Q: What does rev-vdW-DF2 give for TiMoSSe3 in P3m1?
A: The ΔH_f is -0.91 eV atom⁻¹.

Task: estimate the LDA result for TaSnSe4 in P2/m (+3% uniaxial strain along [001]).
Answer: theoretical energy gap 0.00 eV

Q: What does r2SCAN give for TaTi2C2Si in P-6m2 (+0.8% uniaxial strain along [11-20])?
A: The average volume per atom is 12.3 Å³/atom.

Q: What does PBEsol give for PtGe in P213?
A: The electronic density of states near the Fermi level (within about 0.2 eV) is 0.302 states/eV per atom.